Simulation summary

[HSE06 hybrid DFT] hexagonal Al2 As1 In1 P2(10-10) surface (P6₃mc, hexagonal), film 6.9 angstroms in thickness: CBM depth below vacuum = 3.7 eV
[r2SCAN meta-GGA] orthorhombic Hf2 Ir1 N1 Zr1(110) surface (Cmcm, orthorhombic), film 12.4 angstroms in thickness: surface energy σ = 2.2 J m-2